GGA-PBEsol gives chalcopyrite LiInS2 an elastic Debye temperature of 253.3 K.